DFT results

ordered LiMg0.5Zn0.5Sb (space group P-4m2, tetragonal) was studied in PET-OMat-S (machine-learned potential), where its C44 equals 27.17 GPa, its ν_VRH equals 0.241, its polycrystalline longitudinal elastic wave velocity vl equals 4.141 km s⁻¹, its isotropic aggregate VS equals 2.418 km s⁻¹ and its θD from the mean sound velocity equals 279.3 K.

LiIBr2 (space group R-3m, rhombohedral) was studied in SevenNet-l3i5 (machine-learned potential), where its C44 equals 1.08 GPa and its ν_VRH equals 0.371.